According to GGA-PBEsol, SnZrYC (P-6m2) (fixed ScZrSnC cell) has a near-Fermi-level density of states (DOS, window half-width ≈ 0.2 eV) of 0.280 states/eV per atom.
At the r²SCAN level, LaK₂RbCl₆ (R3) (+1.5% [0001] uniaxial strain) shows a volume per atom of 36.3 Å³/atom.
At the MACE-MPA-0+D3(BJ) (machine-learned potential) level, Ba2GaBiO6 (Fm-3m) shows a lowest q = 0 optical phonon frequency ν_opt (minus sign if imaginary) of 44.56 cm⁻¹.
According to HSE, InLaMgSr (P4mm) has a near-Fermi-level density of states (DOS, window half-width ≈ 0.2 eV) of 0.580 states/eV per atom, an average vF of 3.884 10⁵ m/s, a Hill shear modulus of 17.74 GPa, an E_Hill of 44.88 GPa, an elastic stiffness c11 of 45.07 GPa and an elastic stiffness c12 of 24.01 GPa.
According to MACE-MPA-0 (machine-learned potential), YLuBiO2 (I4mm) has a lowest q = 0 optical phonon frequency ν_opt (minus sign if imaginary) of 36.51 cm⁻¹.
At the GGA-PBEsol level, GaAl3PSb3 (Pm) shows a volume per atom of 26.7 Å³/atom.
According to BLYP, CuTaGe (P4/nmm) (remark: doubtful: it includes the strain energy of another functional's geometry) has an E_form of 0.02 eV atom⁻¹.
According to r²SCAN, Mn₂CrSi (Fm-3m) (fixed WMn₂Si cell) (remark: doubtful) has a magnetic moment per atom of 0.74 μB per atom.
According to r²SCAN, B₃N₂P (Imm2) ((100)-plane biaxial strain: -1.5%) has a maximum distance from B to its first-shell neighbors of 1.663 Å and a (100) out-of-plane strain of 0.435 %.
According to r2SCAN+D4, Ga6AlBi7 (R3m) (on the lattice of Ga6AlSb7) has a near-Fermi-level density of states (DOS, window half-width ≈ 0.4 eV) of 0.050 states/eV per atom.
According to GGA-PBEsol, Ga₂B₄As₃Sb₃ (P3m1) ((0001)-plane biaxial strain: +2%) has a strain energy Es of 9.806 meV atom⁻¹ and a mean in-plane normal stress in the tension-positive convention of 4.042 GPa.
At the r2SCAN+SOC level, HfTiRh6 (P4/mmm) shows a volume per atom of 14.5 Å³/atom.